Simulation summary

## perovskite SrTiO3 with 1 Ta for Ti and 1 N for O in 4 formula units, lowest arrangement found, stress-free, space group P4, pseudocubic axes a ≤ b ≤ c
PBEsol on r2SCAN+rVV10 geometries results
remark: this method missed its lab check
ion-clamped dielectric constant in the a direction: 6.17
high-frequency dielectric constant along b: 6.17
ε_∞ (E ∥ c): 6.76

## oxygen vacancy in amorphous gallium–zinc oxide (Ga:Zn atomic ratio 2:1), 168-atom sample no. 1
HSE06 (relaxed in HSE06) + transition-state theory with r2SCAN prefactors results
remark: a learned potential made the glass; not checked against measurements
E_a(D) of the defect (q = +2, 100–400 °C): 2.01 eV
log10 of the diffusion prefactor in cm²/s (charge +2, 100 to 400 °C): -1.3